Formula; Symmetry; System; Method; Result
BiSb7F40; P-1; (1-10) face; r²SCAN+rVV10; surface formation energy 0.2 J/m^2
pyrite-type magnesium ditelluride; -; -; DD-r²SCANH with spin-orbit coupling; calculated E_gap 1.9 eV
LaMg4Al2; Cmmm; -; DFT-r2SCAN; mean atomic volume 24 Å^3/atom
RbBa4Sb3O; I4/mcm; -; G0W0 from r²SCAN (with r²SCAN's spin-orbit coupling added); "calculated smallest direct gap from G0W0 with spin-orbit coupling 2.03 eV; calculated Eg,dir − Eg (G0W0+SOC) 0.09 eV"
Ti2TaSn; Fm-3m; -; DFT-r2SCAN; mean atomic volume 18 Å^3/atom
AuB26N27; Cm; -; r²SCAN+rVV10; "maximum on-site magnetic moment 0.29 Bohr magnetons; Js 0.00 T; FM stabilisation energy against the most favourable competing order -57 meV per magnetic atom"
ZrNb5C6; C2/m; -; DFT (LDA); bulk modulus 319 GPa
titanium pyroarsenate; C2/c; neutral vacancy on the oxygen sublattice; DFT-r2SCAN; vacancy-induced change in total magnetic moment 0.00 Bohr magnetons